DFT results

We ran DFT (PBE) on O6 Pb1 Sr1 Ti2 in Pmm2 and found that its theoretical bandgap is 2.00 eV. In experiments on Pb0.5Sr0.5TiO3 (alloy), the optical gap is 3.55 eV (film). We ran DFT (PBE) on HfSi3C2Ge2 in P3m1 (at 12 GPa) and found that its mean atomic volume is 13.9 Å³ per atom. We ran DFT (PBEsol) on Hg1 S1 Se1 Zn1 in P3m1 (+1.6% isotropic strain within the (0001) plane) and found that its ΔE vs. the undeformed cell is 3.455 meV per atom and its direction-averaged in-plane stress σip (positive for tension) is 1.506 GPa. We ran DFT (PBEsol) on Cs2 F6 Na1 Sc1 in Fm-3m (constrained to the Cs2NaMnF6 lattice) and found that its mean NN distance is 2.259 Å and its mean Sc-site bond distance (CN = 6) is 2.021 Å.